Computed values

| Compound | Symmetry | Case | Functional | Remark | Result |
|---|---|---|---|---|---|
| Rh3Al | P4/mbm | Ag substituting for Rh (12-fold site), 1 in 24 | r2SCAN | - | lattice parameter a 5.209 angstrom; lattice parameter c 4.062 angstrom; ⟨d⟩ from the doped site to its 12 NNs 2.755 angstrom; relative variation of the volume per atom 0.769 % |
| SnNb₂MoS₈ | P3m1 | neutral S vacancy (V_S) (site 1 of 8), 36-atom host supercell, chemical potentials taken from the elemental phases | r2SCAN | doubtful: it includes the strain energy of another functional's geometry | formation enthalpy 2.33 eV |